When ZrNbW (Imma, orthorhombic) is calculated with r2SCAN meta-GGA, the formation enthalpy is -0.04 eV atom⁻¹.
When CrFe2S4 (Cm) is calculated with BEEF-vdW (remark: doubtful: it includes the strain energy of another functional's geometry), the formation enthalpy is -0.45 eV atom⁻¹.
When Li2CdSiS2Te2 (C2, monoclinic) is calculated with r2SCAN meta-GGA, the formation enthalpy is -0.87 eV atom⁻¹.
We ran r2SCAN meta-GGA on Cr4Fe (I4/m) and found that its formation enthalpy is 0.34 eV atom⁻¹.
We ran r2SCAN meta-GGA on AuPAs (P2_13, cubic) and found that its formation enthalpy is 0.02 eV atom⁻¹.
When TiWCo5RuAl4 (Pmmm) is calculated with r2SCAN meta-GGA (remark: doubtful: it includes the strain energy of another functional's geometry), the formation enthalpy is -0.44 eV atom⁻¹.
We ran r2SCAN meta-GGA on Hf5Pt4Au (P4/mmm, tetragonal) and found that its formation enthalpy is -0.90 eV atom⁻¹.
When HI3 (P2_1/m, monoclinic) is calculated with rev-vdW-DF2, the formation enthalpy is -0.23 eV atom⁻¹.
When CsTlAg2Br4 (I222, orthorhombic) is calculated with PET-OMat-S (machine-learned potential), the formation enthalpy is -0.96 eV atom⁻¹.
We ran DFT-LDA on InGaAl3Sb5 (Cm) (remark: doubtful: it includes the strain energy of another functional's geometry) and found that its formation enthalpy is -0.13 eV atom⁻¹.
When ordered Ba0.5Sr0.5TeO4 (P-3m1, trigonal) is calculated with HSE06 hybrid DFT, the formation enthalpy is -1.72 eV atom⁻¹.
We ran MS-PBEl on AgCdSbSe2 (P2_1/m, monoclinic) and found that its formation enthalpy is -0.08 eV atom⁻¹.
When ZrFeCo4 (F-43m, cubic) is calculated with r2SCAN meta-GGA, the formation enthalpy is -0.17 eV atom⁻¹.
We ran rMS-RPBEl on CrRePt6 (P4/mmm, tetragonal) and found that its formation enthalpy is -0.16 eV atom⁻¹.
When BaZrP2 (R-3m, rhombohedral) is calculated with PET-MAD-S 1.6 (machine-learned potential), the formation enthalpy is -1.40 eV atom⁻¹.
We ran GGA-PBEsol on ordered In0.75Al0.25P0.5As0.5 (P3m1, trigonal) and found that its formation enthalpy is -0.24 eV atom⁻¹.
When ordered Cd0.25Zn0.75O (P-4m2, tetragonal) is calculated with r2SCAN meta-GGA, the formation enthalpy is -1.52 eV atom⁻¹.
When Zr4C2NO (Imma, orthorhombic) is calculated with SevenNet-l3i5 (machine-learned potential), the formation enthalpy is -1.54 eV atom⁻¹.
We ran LAK on ordered Sn0.5Si0.5As (I-42d, tetragonal) (remark: doubtful: it relaxed to a cell whose proportions differ from the given one's by over 8%) and found that its formation enthalpy is 0.18 eV atom⁻¹.
We ran r2SCAN meta-GGA on PdAu3Sb6 (P3m1, trigonal) and found that its formation enthalpy is -0.01 eV atom⁻¹.
When ordered In0.5Ga0.5P0.5As0.5 (Cm, monoclinic) is calculated with PET-OMat-S (machine-learned potential), the formation enthalpy is -0.27 eV atom⁻¹.
When Ge2SnO4 (C2/m, monoclinic) is calculated with SCAN (remark: doubtful: it includes the strain energy of another functional's geometry), the formation enthalpy is -1.49 eV atom⁻¹.
When CdHg3ZnSe5 (Imm2) is calculated with GGA-PBEsol, the formation enthalpy is -0.35 eV atom⁻¹.
When ordered BaMg0.5Cd0.5As2 (I-4m2, tetragonal) is calculated with rVV10 (remark: doubtful: it includes the strain energy of another functional's geometry), the formation enthalpy is -0.73 eV atom⁻¹.